1. rock-salt GeSe (Fm-3m): r²SCAN+D4 density 5.75 g/cm³, states at Fermi level 0.003 per eV per atom [expt.: GeSe (Pnma): density 5.6 g/cm³]